Computed values

crystal, space group, case, method, remark, result
"surface reaction pentane-2,4-dionate(a) → CH3CCHC(CH3)O(a) + O(a) over Co/Si-terminated CoSi(100)", -, acac: acetylacetonate, optB88-vdW//rev-vdW-DF2, "the same calculation in rev-vdW-DF2 missed its lab check; the barrier may be too low, as DFT didn't follow the whole path", Ea from the adsorbed reactant 0.85 eV
vapor-phase ligand metathesis of Nb(CH3)3Cl2 with AlCl3 giving Nb(CH3)2Cl3 and Al(CH3)Cl2, -, -, ωB97X-D3(BJ), -, new Nb–Cl bond length in the first product 2.27 Å; Nb–Cl Mayer bond order in the first product (new bond) 1.08; Hirshfeld charge q(Nb) in the first product 0.77 e; Al-C bond length in the second product (bond formed by the reaction) 1.93 Å; Mayer bond index for the Al-C bond formed in the second product 1.13; Hirshfeld charge of the aluminum atom in the second product 0.56 e
"Ru(0001), with a quarter layer of O in hcp hollows (2×2)", -, "O atom (bonded to Mo, and to 2 Ru of the surface) of intact adsorbed MoO2Cl2, coverage 0.99 per nm²", PBEsol ΔSCF on r2SCAN+rVV10 geometries, "not checked against measurements; at best metastable, as a reacted form is lower", O 1s CLS vs. Mo-bonded O in gas-phase MoO2Cl2 (WF of the adsorbate-free surface added) -3.03 eV
Al-terminated RuAl(100) slab with Pt substituted at one Al site 5.8 Å below the surface, -, -, r2SCAN+rVV10 on rescaled rev-vdW-DF2 geometries, the same calculation in rev-vdW-DF2 missed its lab check on pure metals, Pt_Al defect formation energy with chemical potentials from solid Pt and solid Al 2.00 eV
"AlCl3 adsorbed on bare Si(111), with adatoms and rest atoms (2×2)", -, associative (non-dissociative) adsorption at 0.65 nm⁻², r2SCAN+rVV10, "this method missed its lab check; counts from the monomer, though the vapour can be largely dimers", "E_slab+ads − E_slab − E_ads,free -1.94 eV"
Si dangling bond (backed by three Si) with added OH near the interface of HfO2 on Si(001), -, "0.6 Å deep in Si, interface 1, top HfO2/Si(001) interface", HISS, "one site in one model; the site was built around H, so may be tight; a lower structure may be missing; not checked against measurements", "free-radical OH binding energy (positive for binding), total charge 0 unchanged 4.37 eV; binding energy (positive if bound) relative to a free OH radical (Fermi level at mid-gap of Si) 4.37 eV; binding energy (positive if bound) relative to a free OH radical (Fermi level at the CBM of Si) 4.15 eV"
bixbyite In2O3, Ia-3, "interstitial Cu, with the pure elements as reservoirs", rev-vdW-DF2 with HSE06 band edges, a lower state may be missing; not checked against measurements, formation energy with the Fermi level at midgap 1.15 eV; thermodynamically stable charge state at EF = E_VBM + Eg/2 2 e
amorphous Ga-Zn oxide (Ga:Zn = 5:1), -, "Ga atom (neighbours O at 1.83, 1.85 and 1.92 Å; nearest metal Ga at 2.79 Å; 1.84 Å from the defect) with the most spin in its sphere at an O vacancy holding one H (charge 0; as H on metal; the missing O was bonded to 2 Ga and 1 Zn; nearest metals Ga at 1.6 Å, Ga at 1.8 Å, Zn at 2.2 Å, Ga at 2.9 Å and Ga at 3.1 Å)", DFT-r2SCAN, not checked against measurements; a learned potential made the glass; it may ionize in a larger cell; this method's Ga and In couplings were 30 to 70% too small in two measured radicals; the isotropic part lacks core polarization; this form is never the stable one in HSE06, "⁶⁹Ga Fermi-contact hyperfine constant 3023 MHz; principal hyperfine parameter Aii(⁶⁹Ga), smallest by absolute value 2953 MHz; ⁶⁹Ga hyperfine coupling Ayy (intermediate-magnitude principal value) 2956 MHz; ⁶⁹Ga HFC tensor principal value of greatest magnitude 3161 MHz"
atomic Al adsorbed on Al/Co-terminated CoAl(110), -, -, optB88-vdW//rev-vdW-DF2, the same calculation in rev-vdW-DF2 missed its lab check, formation energy relative to the Al bulk phase -0.60 eV
gas-phase reaction PCl2(NiPr2) → PCl2 + NiPr2, -, -, a collision-limit estimate on ωB97M-V//PBE0-D3(BJ), not checked against measurements, "upper-bound log10 k(p→∞) at 200 °C, with k in s⁻¹ -13.3; upper-bound log10 k(p→∞) at 300 °C, with k in s⁻¹ -7.5; upper-bound log10 k(p→∞) at 400 °C, with k in s⁻¹ -3.4"
the reaction SiHF2* → SiF2* + H* on Si-terminated C49-TiSi2(021) (axes a < c < b), -, -, harmonic transition-state theory on optB88-vdW//rev-vdW-DF2, "the same calculation in rev-vdW-DF2 missed its lab check on barriers; the barrier may be too low, as DFT didn't follow the whole path", "log10 kf(200 °C) in s⁻¹ 7.9; log10 kf(300 °C) in s⁻¹ 8.8; log10 kf(400 °C) in s⁻¹ 9.5; log10 of the reverse rate constant in s⁻¹ at 300 °C, per site at unit coverages 6.8"
"180° domain wall parallel to (21-30) in ZnSe (wurtzite, P6_3mc)", -, "IDB* inversion domain boundary, kinks every 2½ unit cells, wall step by motion of these kinks, biaxial strain of +3% normal to the c axis", HSE06 on r2SCAN+rVV10 geometries, not checked against measurements, wall energy 106.7 mJ/m²; areal energy barrier for rigid domain-wall motion by one step 68.2 mJ/m²
"free-standing HfO2 slab (parent phase: polar orthorhombic Pca21, orientation: (010), cation layers: 8)", -, "polar axis along c, in-plane lattice parameters relaxed, areas refer to the as-cut cell, clean surfaces", r2SCAN+rVV10, not checked against measurements, "projection of the mid-slab polar displacement onto its bulk direction, normalized by the bulk magnitude 103 %; in-plane cation–anion polar displacement magnitude δ∥ at the film center 0.297 Å; abs. OOP polar displacement, cations vs. anions, film center 0.000 Å"
gas-phase dissociative electron attachment e⁻ + InMe3(PH3) → InMe2(PH3)⁻ (as loosely held pieces) + CH3, -, -, B2GP-PLYP-D3(BJ)//ωB97X-D3(BJ), not checked against measurements, 0 K thermochemical threshold energy 1.63 eV
tetragonal IrO2, No. 136, "rutile-type structure, in tension along [100], other stresses relaxed", DFT-r2SCAN, "run without spin, though a magnetic state lies lower at the highest stress", effective elastic modulus of the slowest sound wave at tensile strain ε = 30% 23.9 GPa
the transition state of the gas-phase abstraction SiCl4 + H → SiCl3 + HCl, -, doublet path, ωB97X-D3(BJ), -, modulus of the imaginary frequency ω‡ 641 cm⁻¹; Si–H bond length (additional bond between the reactants) 3.78 Å; Si-H MBO (additional reactant–reactant bond) 0.13; net Hirshfeld charge on the first reactant moiety -0.05 e; net spin population on the first reactant fragment 0.62
surface reaction CH2C(O)CHNCH2O_ads → CH2C(O)CHNCHO_ads + H_ads on single-crystal Cu(111), -, -, r2SCAN+rVV10//rev-vdW-DF2, not checked against measurements, reaction energy for separately adsorbed reactants and products -0.18 eV
the gas-phase dissociative ionization e⁻ + MoO(NMe2) → MoO + NMe2⁺ + 2 e⁻, -, -, CCSD(T)//ωB97X-D3(BJ), "not checked against measurements; some of this molecule's thresholds have a large triples correction; a ground state's spin is unsure; the ion is taken intact, though it has a lower isomer", 0 K thermochemical threshold energy 12.68 eV
the gas-phase ion-pair formation e⁻ + SiH2(nPr) → SiH(nPr)⁺ + H⁻ + e⁻, -, -, CCSD(T)//ωB97X-D3(BJ), not checked against measurements, 0 K thermochemical threshold energy 10.09 eV
Al2SiO5 glass, -, "one H2 molecule, diffusion-path bottleneck for a single cell, surrounding ring of 5 Al, 1 Si and 6 O, nearest atom of the undisturbed glass 1.75 Å from the centre, closest gas–glass pair H–O at 1.90 Å, evaluated at the transition state", r2SCAN+rVV10, a learned potential made the glass, atoms-in-molecules (AIM) net molecular charge -0.03 e; guest molecule bond length 0.741 Å; largest shift in position of a host atom 0.39 Å; E_strain (glass) 0.55 eV
Si dangling bond backed by two O and one Si near the SiO2/Si(110) interface, -, "1.4 Å into the amorphous SiO2 from interface 1, total charge 0, reaction: Si• + NH3 → Si-NH2 + H", LC-ωPBE, "one path at one site in one model; the released atom ends up bonded, not free; an end point may not be fully relaxed; more than one step, with one saddle converged; the path dips below its end; not checked against measurements", backward barrier 0.62 eV
"vacancy-compensated Dy-doped Hf0.5Zr0.5O2 (monoclinic, P21/c) with 18.8% Dy on cation sites and 4.69% vacancies on O sites", -, "fully relaxed Hf13Zr13Dy6O61 supercell, one special quasi-random structure", DFT-r2SCAN, not checked against measurements; the polar phase is strongly distorted; a more distorted form of the stress-free polar phase is lower, E − E_Pca2_1 -21.1 meV per formula unit
gaseous Nb(NtBu)Cl3⁻, -, "doublet, anion of: (tert-butylimido)trichloroniobium", ωB97X-D3(BJ), -, net Hirshfeld charge on the Nb atom 0.54 e; sum of Hirshfeld atomic charges over the N-t-Bu ligand -0.40 e; lowest net atomic charge on Cl from Hirshfeld population analysis -0.39 e; max. Hirshfeld charge on one Cl atom -0.36 e; Hirshfeld spin population ρ_spin(Nb) 0.84; Hirshfeld spin population (Nα − Nβ) of the tBuN moiety -0.02
CH3C(C)CH3(ads) → CH3C(C)CH2(ads) + H(ads) on Al-terminated γ-TiAl(110), -, -, RPBE//rev-vdW-DF2, not checked against measurements, reaction energy for separately adsorbed reactants and products -0.05 eV
clean (110) facet of Mo, -, "reaction GaMe3 → GaMe2* + Me* (GaMe3 = trimethylgallium) at a full inhibitor layer of (dimethylamino)trimethylsilane (bound by SiMe3(NMe2) → SiC5H14N* + ½ H2; 2.0 per nm²), in-plane cell area 1.54 nm², pressure of the gas 10 Pa", transition-state theory on rev-vdW-DF2//r2SCAN+rVV10, "not checked against measurements; from a constrained structure, not a true saddle; the inhibitors move aside, over an unknown barrier; the product can fall back, so it assumes a further step that takes 1 s; the top may be a constrained point on the way into the layer; with estimated vibrations", "log10(net TOF / s⁻¹) at 150 °C, without competing reactions 1.2; log10(net TOF / s⁻¹) at 250 °C, without competing reactions 0.8; log10(net TOF / s⁻¹) at 350 °C, without competing reactions -1.2"
"SiH2Br(ads) on TiSi(210) (Si-term., b < c < a)", -, -, r2SCAN+rVV10//rev-vdW-DF2, the same calculation in rev-vdW-DF2 missed its lab check, E_f [SiH4(g)/HBr(g)/H2(g) reference] -2.07 eV
niobium occupying one molybdenum site in a single layer of 2H-MoS2 in vacuum with both in-plane lattice constants reduced by 2%, -, -, DFT-HSE06, such values missed their lab check, (0/−1) acceptor level above the valence band 0.59 eV; (0/−1) acceptor level below the conduction band 1.91 eV; vacuum-aligned ε(0/-1) -5.69 eV
amorphous In-Ga-Zn oxide (In:Ga:Zn = 3:2:1), -, "O atom (bonded to 3 In; 2.87 Å from the defect) at an O vacancy (charge 0; the missing O was bonded to 2 In and 1 Ga; nearest metals In at 1.7 Å, In at 1.8 Å, Ga at 2.4 Å, In at 3.0 Å and Ga at 3.4 Å)", DFT-r2SCAN, not checked against measurements; a learned potential made the glass; with the core hole its sign may differ, initial-state contribution to the O 1s binding energy shift from the average over O atoms in the defect-free film -0.38 eV; defect-induced initial-state shift in the O 1s binding energy of the same atom 0.14 eV
"AlN(10-10), with one NH2 on each top Al and one H on each top N", -, "band of the wag of NH2 bonded to Al (one mode per cell) at the reacting site after the step N-H* + HfCl4 → N-HfCl3* + HCl, 0.9 nm² cell", r2SCAN+rVV10, "not checked against measurements; noisy force constants; the product may have lower forms; less sure, as it couples to atoms that were held", out-of-plane IR intensity per cell 1.1 km/mol
amorphous 1:1:2 indium-gallium-zinc oxide, -, "Zn atom (bonded to 4 O and 1 H; to 4 O without the defect; 2.06 Å from the defect) at interstitial H (charge -1; as H on metal; nearest metals Ga at 1.6 Å, Zn at 2.1 Å, Ga at 2.6 Å, Zn at 2.7 Å and Ga at 3.1 Å)", DFT-r2SCAN, such values missed their lab check; a learned potential made the glass; usually not the lowest form at this charge, ⁶⁷Zn quadrupolar coupling constant C_Q 16.2 MHz; quadrupolar asymmetry parameter ηQ 0.67
non-crystalline TiO2 with 4.1 surface OH groups per square nanometer, -, "reaction MoCp2H2 → MoH(C5H5)2* + H* (MoCp2H2 = bis(cyclopentadienyl)dihydridomolybdenum), supercell area of 1.46 nm²", r2SCAN+rVV10, one patch of a glass that a learned potential made, transition-state Bader charge of the reacting O atom -1.16 e; transition-state Bader charge of the reacting Ti atom 2.24 e; transition-state Bader charge of the reacting Mo atom 1.46 e; transition-state Bader charge of the reacting H atom -0.41 e
gaseous BCl(OEt)⁻, -, "singlet, in loosely held pieces, anion of: chloro(ethoxo)boron", ωB97X-D3(BJ), -, net Hirshfeld charge on the B atom -0.10 e; net Hirshfeld charge on the Cl atom -0.80 e